DFT results

When Al hopping along Si¹⁺-O-Si⁴⁺ at a Si(110)/SiO2 interface, model A (across 28: Si-O-Si 150°) is calculated with PET-MAD (a learned potential), the formation energy relative to the atom in crystalline Si is -0.186 eV and the migration barrier is 2.55 eV.
We ran a tunnelling model on r²SCAN (VASP, relaxed) on the selenium dopant replacing silicon at site 2 of atomic plane 2 (coordinated by 4 Si) at the interface between silicon and amorphous Ti0.33Si0.67, sample 1 and found that its log10 of the contact resistivity in Ω cm² is -9.18.
We ran r2SCAN on P-doped a-Ti0.50(Si,Ge)0.50/Si0.5Ge0.5 contact sample 9 (dopant on Si site 2, plane 3, coordination: 2 Ge + 2 Si) and found that its volume added by the dopant is 4.84 Å³, its energy left once the dopant is taken out is 0.0022 eV and its volume change left once the dopant is taken out, in size is 0.69 Å³.
When a Σ9(114) grain boundary in Rh is calculated with r²SCAN (our DFT code, on a learned potential's structure), the specific resistance is 0.4178 fΩ m².
We ran r²SCAN (VASP, on a learned potential's structure, coarse mesh) on a Σ9(221) grain boundary in Ir with H in hole 1 and H in hole 2 and H in hole 3 and found that its segregation energy per defect is -0.675 eV.
When a Σ11(113) grain boundary in Co with P in hole 1 is calculated with PET-OMATPES (a learned potential), the segregation energy per defect is -0.289 eV, the boundary energy is 0.129 J/m² and the excess volume is 1.04 Å.
We ran LDA (SIESTA, on a learned potential's structure, single-ζ) on the Mo Σ17(334) GB with S interstitials at both site 1 and site 3 and found that its specific resistance is 1.184 fΩ m².
We ran PET-MAD (a learned potential) on a Ru (11-22) grain boundary with O at interstitial site 2 and C at interstitial site 3 and found that its segregation energy per defect is -0.901 eV, its boundary energy is -0.683 J/m² and its excess volume is 0.535 Å.
We ran r2SCAN on Sb_Ge at film site 20 of the a-Ti0.50(Si,Ge)0.50/Si0.5Ge0.5 contact (wide sample 6, neighbors: 7 Ti, 1 Ge, 1 Si) and found that its volume added by the dopant is 5.63 Å³, its energy left once the dopant is taken out is 0.0017 eV and its volume change left once the dopant is taken out, in size is 0.0039 Å³.
When a Σ11(113) grain boundary in Mo with C in hole 1 and C in hole 2 is calculated with PET-MAD (a learned potential), the segregation energy per defect is -1.89 eV, the boundary energy is -0.0679 J/m² and the excess volume is 0.402 Å.
We ran r²SCAN (our DFT code, relaxing) on a Σ9(221) grain boundary in Mo and found that its boundary energy is 2.27 J/m², its excess volume is 0.228 Å and its specific resistance is 0.8819 fΩ m².
We ran the mean of r²SCAN and BEEF-vdW on oxygen on Sc(0001) at -4% strain and found that its O adsorption energy at 1/4 ML is -6.26 eV, its O adsorption energy from 1/4 to 1/2 ML is -6.29 eV, its O adsorption energy from 1/2 to 1 ML is -6.33 eV, its change in work function at 1/4 ML is 0.02 eV, its upright O vibration at 1/4 ML is 343 cm⁻¹ and its energy of swapping the top two layers under oxygen is 0.00 eV/atom.